Calculated properties

DFT (LDA) gives Sc3RuCo2Ga3 (P-62m) (remark: doubtful) a net spin moment of 0.00 μB/atom.

mBEEF predicts that the Cr-Co compound CrCo₅ (No. 38) (remark: doubtful) has a net spin moment of 0.90 μB/atom.